amorphous indium gallium zinc oxide with an atomic ratio of In:Ga:Zn = 2:1:1, Ga atom (bonded to 4 O; 3.83 Å from the defect) at an O vacancy holding one H (charge -1; as H on metal; the missing O was bonded to 4 In; nearest metals In at 1.9 Å, In at 2.4 Å, In at 2.7 Å, In at 2.9 Å and In at 3.5 Å) by LAK on r2SCAN geometries (remark: such values missed their lab check; a learned potential made the glass; it may ionize in a larger cell; metals trap two of the electrons, and in HSE06 such forms are almost never as stable as charge +1) -> ⁷¹Ga quadrupolar coupling constant C_Q 20.1 MHz
cubic Mo (molybdenum) [Im-3m], vacancy-trapped carbon, nearest neighbors of C: 5 Mo by r2SCAN (remark: not checked against measurements) -> vacancy trapping energy of interstitial carbon neglecting zero-point energy (positive when trapping is favorable) 1.65 eV, vacancy trapping energy of interstitial carbon with zero-point correction (positive when trapping is favorable) 1.67 eV